single Ag atom on freestanding monolayer 1H-WSe₂ with a V_W defect was studied in HSE06+rVV10 on r2SCAN+rVV10 geometries (remark: not checked against measurements; leaving the opening costs more), where its barrier to pass through the sheet from where it lands (from above) equals 0.06 eV and its barrier to pass through the sheet from where it lands (from below) equals 0.06 eV.